Computed values

cubic Al3 Ga4 Ge16 Sr3 [P-43n, no. 218] was studied in r²SCAN, where its net magnetic moment equals 0.00 μB per atom.
hexagonal Ca3 Co1 N3 [P63/m, no. 176] was studied in r²SCAN (remark: the magnetic order is undecided), where its net magnetic moment equals 0.00 μB per atom.
Within HSE, MgZrN2 [R-3m] is found to have a net magnetic moment of 0.00 μB per atom.
Within r2SCAN+rVV10, Mg2Zn3(Br3)2(OH)8 [P-1] is found to have a net magnetic moment of 0.00 μB per atom.
Within r2SCAN+rVV10, Al2TeSe4 [I4/m] is found to have a net magnetic moment of 0.00 μB per atom.
Within r²SCAN, hexagonal Ga1 Sn1 Sr1 [P63/mmc, no. 194] is found to have a net magnetic moment of 0.00 μB per atom.
tetragonal Mg2 S8 Tm5 [I4/mmm, no. 139] was studied in r²SCAN (remark: 4f moments left out), where its net magnetic moment equals 0.00 μB per atom.
Y3InTe6 [Cmc21] was studied in r²SCAN, where its net magnetic moment equals 0.00 μB per atom.
Within r²SCAN, TiW6Re3 [P4/mmm] is found to have a net magnetic moment of 0.00 μB per atom.
tetragonal Au2 Er2 Sn1 [P42/mnm, no. 136] was studied in r²SCAN (remark: 4f moments left out), where its net magnetic moment equals 0.00 μB per atom.
Be4AlPSe4 [Cmc21] was studied in HSE, where its net magnetic moment equals 0.00 μB per atom.
orthorhombic zinc tin nitride [Pmc21, no. 26] was studied in r2SCAN+rVV10, where its net magnetic moment equals 0.00 μB per atom.